First-principles data

formula  symmetry  functional  V/N [A^3/atom]
Bi2SnO5  Cmc21  DFT (PBEsol)  15.5
orthorhombic MnPd4Zn3  Pmmm  DFT (PBEsol)  13.9
rhombohedral Al3CuTi4  R3m  EAM (force field)  16.9
Bi4Se7S  Cm  PET-OMAD-S+D3(BJ) (machine-learned potential)  24.5
monoclinic HfNiSi2  P21/m  PET-OMat-S (machine-learned potential)  14.5
Hf4VS8Se2  Cm  rVV10  22.5
monoclinic AsIn6P5  C2  DFT (PBEsol)  25.8
monoclinic Mg3Sr4Zn2  C2/m  PET-OMat-S (machine-learned potential)  33.7
hexagonal Al3NiTi2  P63/mmc  DFT (PBEsol)  14.6
orthorhombic IrLiMgZn  F222  PET-OMAD-S (machine-learned potential)  14.0
cubic ordered Ti3Te0.5Se0.5  Pm-3  r2SCAN meta-GGA  16.6
SrSc2S3O  Cmc21  DFT (PBEsol)  18.9
monoclinic ordered WSTe0.25Se0.75  Cm  r2SCAN+D3(BJ)  19.8
orthorhombic InNi2SbTiZr  Fdd2  DFT (PBEsol)  17.8
orthorhombic N5OY8  Cmmm  r2SCAN meta-GGA  16.8
monoclinic Ge2S4SeSn4Te  Cm  PET-MAD-S 1.6 (machine-learned potential)  26.2